{"compound": "barium molybdenum oxide (Ba3MoO6)", "space_group": "C2/m", "method": "GGA-PBEsol", "cell volume per atom [Å³ per atom]": 16.5}
{"compound": "barium palladium silicide (BaPd2Si)", "space_group": "R-3m", "method": "BEEF-vdW", "cell volume per atom [Å³ per atom]": 23.3}
{"compound": "cesium rubidium gold arsenide (CsRb2Au3As2)", "space_group": "R-3m", "method": "MS0", "cell volume per atom [Å³ per atom]": 31.7}
{"compound": "vanadium germanide (VGe2)", "space_group": "I4/mmm", "method": "LDA", "cell volume per atom [Å³ per atom]": 13.9}
{"compound": "hafnium niobium tin carbide (HfNbSnC)", "space_group": "P-3m1", "method": "GGA-PBEsol", "cell volume per atom [Å³ per atom]": 16.2}
{"compound": "BaPdNiSi", "space_group": "R3m", "method": "BEEF-vdW", "cell volume per atom [Å³ per atom]": 21.8}
{"compound": "scandium gallium aluminum nitride (ScGaAlN3)", "space_group": "I4mm", "system": "under an applied pressure of 16 GPa", "method": "PET-OMAD-S (machine-learned potential)", "cell volume per atom [Å³ per atom]": 9.1}
{"compound": "lanthanum platinum antimonide (LaPtSb)", "space_group": "P3m1", "method": "r²SCAN", "cell volume per atom [Å³ per atom]": 25.6}